| formula | space group | case | functional | remark | 300 K mobility of holes in the loading direction [cm2/V·s] | mean hole mobility transverse to the applied stress at 300 K [cm2/V·s] |
|---|---|---|---|---|---|---|
| trigonal GaAl₂P₃ | P3m1 | -2.4% uniaxial strain along [0001] | PBEsol on HSE06 bands with spin–orbit coupling | doubtful | 656.4 | 123.0 |